Calculated properties

[transition-state theory on HSE06-D3(BJ)//r2SCAN+rVV10] α-quartz SiO2(10-10) with 7.6 vicinal silanols per nm², etch step (*O)2SiF2 + Cl2(g) → (*O)SiClF2 + *OCl (Cl2 breaking the Si-O back bond; once the site has reacted with 1 HF), 1.31 nm² cell (remark: r2SCAN+rVV10 missed its lab check on barriers; a lower path may exist): log10(r/s⁻¹) for barrier crossing per vacant site from the gas at 1 Torr and 25 °C = -50.2, log10(r/s⁻¹) for barrier crossing per vacant site from the gas at 1 Torr and 250 °C = -27.7, log10(r/s⁻¹) for barrier crossing per vacant site from the gas at 1 Torr and 600 °C = -15.7, common logarithm of the rate coefficient in s⁻¹ for crossing the barrier from the adsorbed state at 25 °C = -45.2, common logarithm of the rate coefficient in s⁻¹ for crossing the barrier from the adsorbed state at 250 °C = -20.7, common logarithm of the rate coefficient in s⁻¹ for crossing the barrier from the adsorbed state at 600 °C = -7.7
[transition-state theory on rev-vdW-DF2//r2SCAN+rVV10] Ge(111):H (1 H per top Ge), etch step (*Ge)GeH2Cl + HCl(g) → *GeH + GeH2Cl2(g) (HCl breaking the last Ge-Ge back bond), 1.25 nm² cell (remark: r2SCAN+rVV10 missed its lab check on barriers): log10(r/s⁻¹) for barrier crossing per vacant site from the gas at 1 Torr and 25 °C = -19.4, log10(r/s⁻¹) for barrier crossing per vacant site from the gas at 1 Torr and 250 °C = -9.7, log10(r/s⁻¹) for barrier crossing per vacant site from the gas at 1 Torr and 600 °C = -4.4, common logarithm of the rate coefficient in s⁻¹ for crossing the barrier from the adsorbed state at 25 °C = -13.7, common logarithm of the rate coefficient in s⁻¹ for crossing the barrier from the adsorbed state at 250 °C = -2.5